Within HSE06, wurtzite BN(112̄0) surface (5.1 Å thick layer) is found to have an ionization potential of 7.46 eV. A 2D form of Ga1 In3 S1 Se3 (Pm) (2-layer stack) was studied in PBEsol+D3(BJ) (remark: doubtful), where its ionization potential equals 5.69 eV.